Task: estimate the PBEsol result for PtMo3Ta4C2N4 (space group P-6m2, #187).
Answer: net magnetization 0.0 μ_B/atom

Task: estimate the r²SCAN result for Lu2Nb3N (space group P4/nmm).
Answer: net magnetization 0.0 μ_B/atom

Q: What does r²SCAN give for Mn6C3Sb2 (space group P4_2/m, #84)?
A: The net magnetization is 1.4 μ_B/atom.

Q: What does HSE06 give for Ga2ZrSe4 (space group R3m)?
A: The net magnetization is 0.0 μ_B/atom.

Task: estimate the r²SCAN result for La3KS2F6 (space group P4mm, #99).
Answer: net magnetization 0.0 μ_B/atom

Task: estimate the r²SCAN result for Sc6Tl2N3S2 (space group P-3m1, #164).
Answer: net magnetization 0.0 μ_B/atom

Task: estimate the r²SCAN result for GeO2 (space group Pnma).
Answer: net magnetization 0.0 μ_B/atom

Task: estimate the r2SCAN+rVV10 result for AlB2-type YB2 (space group P6/mmm).
Answer: net magnetization 0.0 μ_B/atom

Task: estimate the r²SCAN result for NaZr6Co4As7 (space group P3m1).
Answer: net magnetization 0.0 μ_B/atom

Task: estimate the B3LYP result for OsSn16Ca15O48 (space group R3, #146).
Answer: net magnetization 0.0 μ_B/atom

Task: estimate the r2SCAN+rVV10 result for GaIn3Pt4Nb4 (space group I-42m, #121).
Answer: net magnetization 0.0 μ_B/atom

Q: What does r2SCAN+rVV10 give for Sc6Ge7Br14Cl18 (space group P3)?
A: The net magnetization is 0.0 μ_B/atom.

Task: estimate the r²SCAN result for WTa4C4 (space group I4/m, #87).
Answer: net magnetization 0.0 μ_B/atom

Q: What does r²SCAN give for SrCaSiO4 (calcium strontium orthosilicate) (space group Pnma, #62)?
A: The net magnetization is 0.0 μ_B/atom.

Task: estimate the r2SCAN+rVV10 result for LiSiON (space group Pca2_1, #29).
Answer: net magnetization 0.0 μ_B/atom

Task: estimate the r²SCAN result for Pt8Sb (space group P-3m1).
Answer: net magnetization 0.0 μ_B/atom

Q: What does r²SCAN give for Ti9O2N8 (space group P-1, #2)?
A: The net magnetization is 0.0 μ_B/atom.

Q: What does r2SCAN+rVV10 give for SiNH (space group Pca2_1, #29)?
A: The net magnetization is 0.0 μ_B/atom.

Task: estimate the r²SCAN result for Mo4ThGe2 (space group Pnnm, #58).
Answer: net magnetization 0.0 μ_B/atom

Task: estimate the r²SCAN result for AuPtZr (space group I4mm, #107).
Answer: net magnetization 0.0 μ_B/atom

Task: estimate the r²SCAN result for Nd11As12Se11 (space group Pm, #6) (remark: 4f moments left out).
Answer: net magnetization 0.0 μ_B/atom

Task: estimate the r²SCAN result for ThMg4N4 (space group P2/c, #13).
Answer: net magnetization 0.0 μ_B/atom

Q: What does r2SCAN+rVV10 give for Cs18Br19 (space group P2/m, #10)?
A: The net magnetization is 0.0 μ_B/atom.

Q: What does r²SCAN give for BaY2O4 (space group Pnma)?
A: The net magnetization is 0.0 μ_B/atom.

Q: What does r2SCAN+rVV10 give for SrSc3Mg2 (space group P-6m2)?
A: The net magnetization is 0.0 μ_B/atom.

Task: estimate the r²SCAN result for Al20Ga6NiNa2O41 (space group C2/m, #12).
Answer: net magnetization 0.0 μ_B/atom

Task: estimate the r2SCAN+rVV10 result for HfRaSe3 (space group Pnma, #62).
Answer: net magnetization 0.0 μ_B/atom

Q: What does r²SCAN give for AlCr3O6 (space group R3)?
A: The net magnetization is 0.3 μ_B/atom.

Q: What does r2SCAN+rVV10 give for Th3Ca2Na3F18 (space group Im-3m, #229)?
A: The net magnetization is 0.0 μ_B/atom.

Task: estimate the HSE06 result for WMnLaKO6 (space group P2_1, #4).
Answer: net magnetization 0.0 μ_B/atom

Q: What does r²SCAN give for ZnCo3B2 (space group P6/mmm, #191)?
A: The net magnetization is 0.0 μ_B/atom.

Q: What does r2SCAN+rVV10 give for NaYAg2 (space group P4/nmm)?
A: The net magnetization is 0.0 μ_B/atom.